DFT results

Task: estimate the PBEsol on HSE06 geometries result for Ge on Si's site next to interstitial Si in diamond cubic Si in Fd-3m (charge +1, spin 1/2, about Cs symmetry, nucleus: Si with 6 Si at 2.41 to 2.53 Å, part of the defect and with the most spin) (remark: this charge is never the stable one; the isotropic part lacks core polarization).
Answer: A_iso(²⁹Si) -50.9 MHz and anisotropic HF interaction constant b for ²⁹Si (defined by A∥ = a + 2b) -19.5 MHz